Simulation summary

With r²SCAN, we obtain for a neutral Ni-site vacancy in HoNiSi (space group #62) (remark: 4f moments left out) a change in total supercell magnetisation on introducing a vacancy of 0.00 Bohr magnetons.

With r²SCAN, we obtain for TiNbSn (space group #63) (NSP calculation) a mass per unit volume of 7.72 g cm⁻³, an atomisation energy per atom of 5.11 eV atom⁻¹ and a density of states at the Fermi level of 0.655 per eV per atom.

With DD-r2SCANH with spin-orbit coupling, we obtain for MgHgTe₂ (space group #160) a calculated energy gap of 0.85 eV.

Calculations on the Cu₂BeGeTe₄(102) surface (space group #121) with r²SCAN (remark: on (102), next to Ge and Te) yield a H₂ dissociation barrier starting from the gas-phase molecule at the r2SCAN level of 0.63 eV, a H₂ dissociation barrier relative to the adsorbed molecule at the r2SCAN level of 0.69 eV, a r2SCAN saddle-point energy for H₂ dissociation of 0.63 eV and a DFT-r2SCAN energy of side-by-side H₂ dissociation products of 0.10 eV.